First-principles data

Task: estimate the r²SCAN result for a single H atom trapped in an O vacancy in low-density amorphous InGaZnO4 (4.75 g cm⁻³) (defect charge 0, H lying 2.69 Å from the closest O and bound to Zn at 1.75 and 1.76 Å and to In at 2.33 Å) (remark: a learned potential made the glass).
Answer: net atomic charge of H from Bader analysis -0.47 e